Computed values

| crystal | symmetry | functional | remark | magnetic moment per atom [μ_B/atom] |
|---|---|---|---|---|
| Mg8Zn3GeTe12 | P1 | r²SCAN+rVV10 | - | 0.00 |
| defect stannite ZnGa₂Se₄ | - | r²SCAN+rVV10 | - | 0.00 |
| orthorhombic TiNiSi | Pnma | r²SCAN | - | 0.00 |
| spinel MgRh₂O₄ | Fd3̄m | r²SCAN+rVV10 | - | 0.00 |
| Be5Te3Se2 | I-4m2 | r²SCAN | - | 0.00 |
| trigonal Mg₃BiSb | P3m1 | r²SCAN | - | 0.00 |
| monoclinic CsHgHF₆ | Cm | r²SCAN | - | 0.00 |
| La2Au3Sb | Pmm2 | r²SCAN+rVV10 | - | 0.00 |
| trigonal BaCoO₂ | P3₁21 | r²SCAN | - | 0.00 |
| Bi2WO6 | Aea2 | r²SCAN+rVV10 | - | 0.00 |
| PrAlO3 | R-3c | r²SCAN+rVV10 | 4f moments left out | 0.00 |
| rhombohedral Dy₂SeS | R3m | r²SCAN | 4f moments left out | 0.00 |